Compound  Space group  System  Theory  Remark  Result
Cu2In2Pd2TiZr  P-4m2  Ge substituting for In (14-fold site), on 1 of 8 sublattice sites  DFT (r2SCAN)  -  substitutional energy 0.28 eV
BaGa2Ni  Cmcm  -  DFT (PBEsol)  -  electronic density of states near the Fermi level (within about 0.4 eV) 0.574 states/eV per atom
Sr2CaZn9  C2/m  (100) surface, 13.5 Å film  hybrid DFT (HSE06)  doubtful: it includes the strain energy of another functional's geometry  specific surface energy 0.63 J/m^2
Mg8Au3Bi2  Cmmm  (010) surface, 7.3 Å film  DFT (PBEsol)  -  vacuum work function 4.23 eV
gahnite (Al2O4Zn)  -  Zr substituting for Zn, on 1 of 8 sublattice sites  PBEsol+SOC  doubtful: the moment doesn't fit the electron count, so bands are partly filled on this k-mesh  net μ_spin per cell 1.478 μB; maximum local spin moment 1.024 μB; maximum magnitude of the site-projected orbital moment 0.070 μB
MoNbSiV  Ama2  -  r2SCAN+SOC  -  electronic density of states near the Fermi level (within about 0.4 eV) 0.694 states/eV per atom
As4Ba2Cu3Mg  P-4m2  neutral As-site vacancy (site 2 of 3), 30-site supercell  HSE12s  -  electronic density of states near the Fermi level (within about 0.4 eV) 0.127 states/eV per atom
Pd5V  Cmmm  -  MEAM (force field)  -  incompressibility 213 GPa